SnS-type monolayer of SiGeTe$_{2}$ (Si and Te above, Ge and Te below), coherent polarization switching at fixed lattice, s = path length over all atoms; r2SCAN+rVV10 (remark: not checked against measurements); off-centre displacement of the metal atoms along the armchair axis at s = 0.08 Å 0.31 angstrom; off-centre displacement of the metal atoms along the armchair axis at s = 0.17 Å 0.26 angstrom; off-centre displacement of the metal atoms along the armchair axis at s = 0.26 Å 0.19 angstrom; off-centre displacement of the metal atoms along the armchair axis at s = 0.37 Å 0.09 angstrom; off-centre displacement of the metal atoms along the armchair axis at s = 0.46 Å 0.00 angstrom